Relaxed structures from a DFT study of SiMe2(NMe2)2 adsorbed on bare wurtzite ZnO(10-10)

They can include metastable forms and reference structures, such as a clean host or a free molecule. Learned potentials proposed many of the starting structures, and made any amorphous part.

A slab (C6H18N2O64SiZn64), relaxed in r2SCAN+rVV10 with the first 64 atoms held:
155
Lattice="12.9027 0 0 0 10.3924 0 0 0 30" pbc="T T F"
O 1.611 1.972 5
O 4.837 1.972 5
O 8.062 1.972 5
O 11.288 1.972 5
O 1.611 7.168 5
O 4.837 7.168 5
O 8.062 7.168 5
O 11.288 7.168 5
Zn 1.607 0.163 5.344
Zn 4.833 0.163 5.344
Zn 8.059 0.163 5.344
Zn 11.284 0.163 5.344
Zn 1.607 5.359 5.344
Zn 4.833 5.359 5.344
Zn 8.059 5.359 5.344
Zn 11.284 5.359 5.344
Zn 3.224 2.578 5.815
Zn 6.45 2.578 5.815
Zn 9.675 2.578 5.815
Zn 12.901 2.578 5.815
Zn 3.224 7.774 5.815
Zn 6.45 7.774 5.815
Zn 9.675 7.774 5.815
Zn 12.901 7.774 5.815
O 3.22 4.541 5.964
O 6.446 4.541 5.964
O 9.671 4.541 5.964
O 12.897 4.541 5.964
O 3.22 9.737 5.964
O 6.446 9.737 5.964
O 9.671 9.737 5.964
O 12.897 9.737 5.964
O 0.003 1.941 7.765
O 3.228 1.941 7.765
O 6.454 1.941 7.765
O 9.68 1.941 7.765
O 0.003 7.137 7.765
O 3.228 7.137 7.765
O 6.454 7.137 7.765
O 9.68 7.137 7.765
Zn -0.001 5.179 7.878
Zn 3.225 5.179 7.878
Zn 6.45 5.179 7.878
Zn 9.676 5.179 7.878
Zn -0.001 10.376 7.878
Zn 3.225 10.376 7.878
Zn 6.45 10.376 7.878
Zn 9.676 10.376 7.878
Zn 1.616 2.556 8.675
Zn 4.841 2.556 8.675
Zn 8.067 2.556 8.675
Zn 11.293 2.556 8.675
Zn 1.616 7.752 8.675
Zn 4.841 7.752 8.675
Zn 8.067 7.752 8.675
Zn 11.293 7.752 8.675
O 1.612 4.53 8.758
O 4.838 4.53 8.758
O 8.064 4.53 8.758
O 11.289 4.53 8.758
O 1.612 9.726 8.758
O 4.838 9.726 8.758
O 8.064 9.726 8.758
O 11.289 9.726 8.758
O 1.625 1.937 10.563
O 4.831 1.936 10.563
O 8.045 1.949 10.578
O 11.312 1.947 10.577
Zn 1.599 5.147 10.632
Zn 4.851 5.148 10.633
Zn 8.072 5.152 10.638
Zn 11.285 5.152 10.639
O 1.603 7.126 10.554
O 4.851 7.127 10.554
O 8.074 7.129 10.556
O 11.283 7.129 10.556
Zn 1.61 10.364 10.633
Zn 4.843 10.364 10.633
Zn 8.067 10.368 10.638
Zn 11.287 10.367 10.638
Zn 9.679 2.588 11.426
Zn 3.227 7.775 11.405
Zn 6.461 7.784 11.426
Zn 9.678 7.785 11.439
Zn 12.896 7.782 11.427
Zn 0.043 2.575 11.496
Zn 3.229 2.569 11.511
Zn 6.412 2.576 11.496
O 3.225 4.53 11.493
O 6.464 4.537 11.54
O 12.892 4.536 11.544
O 3.227 9.731 11.528
O 9.678 4.547 11.57
O 6.456 9.743 11.554
O 9.677 9.745 11.565
O 12.898 9.741 11.55
O 3.227 7.107 13.303
O 6.477 7.133 13.335
O 12.881 7.13 13.336
Zn 3.227 0 13.446
O 0.052 1.968 13.416
O 3.232 1.957 13.39
O 6.402 1.971 13.417
O 9.68 1.958 13.351
Zn 3.218 5.119 13.404
O 9.677 7.16 13.363
Zn 0.015 0.002 13.478
Zn 6.435 0.005 13.484
Zn 0.009 5.15 13.477
Zn 6.45 5.154 13.469
Zn 9.678 5.191 13.516
Zn 9.678 10.388 13.51
Zn 8.051 2.771 13.934
Zn 11.309 2.772 13.936
Zn 1.619 7.918 13.903
Zn 4.835 7.919 13.901
Zn 8.06 7.994 13.951
Zn 11.297 7.99 13.95
Zn 1.669 2.684 14.31
Zn 4.79 2.692 14.314
O 1.623 4.586 14.285
O 4.829 4.595 14.266
O 8.063 4.576 14.338
O 11.292 4.576 14.339
O 1.627 9.724 14.274
O 4.824 9.724 14.283
O 8.051 9.799 14.34
O 11.304 9.795 14.338
H 3.588 5.179 16.098
H 0.568 0.604 16.27
H 5.993 0.692 16.302
H 4.302 0.291 16.435
N 1.742 2.353 16.427
N 4.731 2.38 16.435
H 6.798 2.807 16.436
H 0.611 4.155 16.407
H 5.768 4.237 16.449
H 2.271 0.29 16.456
H 12.561 2.669 16.459
C 1.467 0.94 16.788
C 5.061 0.978 16.795
C 0.558 3.159 16.841
C 5.881 3.233 16.85
C 3.261 4.862 17.09
Si 3.229 3.015 17.197
H 2.284 5.295 17.299
H 3.965 5.248 17.831
H 1.312 0.834 17.868
H 5.195 0.872 17.878
H 0.463 3.212 17.933
H 5.993 3.258 17.942
C 3.224 2.476 18.987
H 3.21 1.395 19.125
H 2.353 2.89 19.501
H 4.109 2.866 19.496

A slab (C6H18N2O64SiZn64), relaxed in r2SCAN+rVV10 with the first 64 atoms held:
155
Lattice="12.9027 0 0 0 10.3924 0 0 0 30" pbc="T T F"
O 1.611 1.972 5
O 4.837 1.972 5
O 8.062 1.972 5
O 11.288 1.972 5
O 1.611 7.168 5
O 4.837 7.168 5
O 8.062 7.168 5
O 11.288 7.168 5
Zn 1.607 0.163 5.344
Zn 4.833 0.163 5.344
Zn 8.059 0.163 5.344
Zn 11.284 0.163 5.344
Zn 1.607 5.359 5.344
Zn 4.833 5.359 5.344
Zn 8.059 5.359 5.344
Zn 11.284 5.359 5.344
Zn 3.224 2.578 5.815
Zn 6.45 2.578 5.815
Zn 9.675 2.578 5.815
Zn 12.901 2.578 5.815
Zn 3.224 7.774 5.815
Zn 6.45 7.774 5.815
Zn 9.675 7.774 5.815
Zn 12.901 7.774 5.815
O 3.22 4.541 5.964
O 6.446 4.541 5.964
O 9.671 4.541 5.964
O 12.897 4.541 5.964
O 3.22 9.737 5.964
O 6.446 9.737 5.964
O 9.671 9.737 5.964
O 12.897 9.737 5.964
O 0.003 1.941 7.765
O 3.228 1.941 7.765
O 6.454 1.941 7.765
O 9.68 1.941 7.765
O 0.003 7.137 7.765
O 3.228 7.137 7.765
O 6.454 7.137 7.765
O 9.68 7.137 7.765
Zn -0.001 5.179 7.878
Zn 3.225 5.179 7.878
Zn 6.45 5.179 7.878
Zn 9.676 5.179 7.878
Zn -0.001 10.376 7.878
Zn 3.225 10.376 7.878
Zn 6.45 10.376 7.878
Zn 9.676 10.376 7.878
Zn 1.616 2.556 8.675
Zn 4.841 2.556 8.675
Zn 8.067 2.556 8.675
Zn 11.293 2.556 8.675
Zn 1.616 7.752 8.675
Zn 4.841 7.752 8.675
Zn 8.067 7.752 8.675
Zn 11.293 7.752 8.675
O 1.612 4.53 8.758
O 4.838 4.53 8.758
O 8.064 4.53 8.758
O 11.289 4.53 8.758
O 1.612 9.726 8.758
O 4.838 9.726 8.758
O 8.064 9.726 8.758
O 11.289 9.726 8.758
O 8.067 1.931 10.547
O 1.611 1.94 10.571
O 4.848 1.944 10.56
O 11.257 1.961 10.587
Zn 1.614 5.147 10.643
Zn 4.85 5.14 10.648
Zn 11.281 5.143 10.642
Zn 8.071 5.169 10.618
O 1.619 7.124 10.56
O 4.846 7.115 10.559
O 8.072 7.135 10.551
O 11.297 7.118 10.552
Zn 1.614 10.356 10.639
Zn 4.835 10.363 10.634
Zn 8.057 10.354 10.635
Zn 11.298 10.378 10.63
Zn 12.893 2.582 11.445
Zn 0.005 7.779 11.428
Zn 3.235 7.774 11.435
Zn 6.457 7.766 11.441
Zn 9.686 7.806 11.404
Zn 3.239 2.57 11.46
Zn 6.474 2.584 11.461
Zn 9.624 2.559 11.519
O 3.231 4.531 11.549
O 3.225 9.732 11.546
O 6.444 9.72 11.527
O 12.901 9.739 11.548
O 9.686 9.76 11.538
O 9.654 4.531 11.572
O 12.897 4.542 11.558
O 6.487 4.555 11.575
O 6.478 1.995 13.318
O 0 7.143 13.347
O 3.241 7.125 13.349
O 6.493 7.077 13.347
O 9.688 7.109 13.284
Zn 6.44 0.029 13.444
O 3.227 1.933 13.377
O 12.886 1.951 13.369
Zn 9.697 5.152 13.442
Zn 9.681 0.033 13.47
O 9.59 2.023 13.451
Zn 6.46 5.107 13.484
Zn 0.001 5.178 13.499
Zn 3.239 5.155 13.492
Zn 0.007 10.373 13.496
Zn 3.23 10.357 13.496
Zn 4.878 7.919 13.944
Zn 8.093 7.956 13.942
Zn 11.278 7.976 13.915
Zn 11.268 2.749 13.996
Zn 1.613 2.759 13.97
Zn 1.627 7.947 13.957
Zn 4.86 2.692 14.056
O 8.058 9.774 14.215
O 4.851 4.54 14.299
O 1.615 4.571 14.318
O 11.283 4.575 14.324
O 4.857 9.73 14.272
O 1.613 9.755 14.316
O 11.277 9.778 14.295
Zn 8.008 2.361 14.556
O 8.104 4.632 14.598
H 5.464 0.963 15.946
H 5.969 6.695 15.938
H 9.801 7.097 15.861
H 8.13 7.707 16.041
H 5.485 2.776 16.146
Si 8.245 5.115 16.212
N 7.382 1.894 16.284
C 8.83 6.907 16.326
C 5.949 1.818 16.453
H 10.526 4.36 16.589
H 7.679 10.219 16.742
H 4.755 5.72 16.757
H 9.11 0.843 16.867
C 5.763 6.134 16.856
C 8.027 0.831 17.026
N 6.741 5.079 17.034
H 9.389 3.087 17.101
C 9.573 4.16 17.086
H 8.97 7.082 17.399
H 5.684 1.716 17.518
H 5.773 6.851 17.691
H 7.844 0.949 18.109
H 9.652 4.501 18.121
H 7.218 3.505 18.326
C 6.553 4.366 18.283
H 5.524 3.999 18.361
H 6.739 5.01 19.155
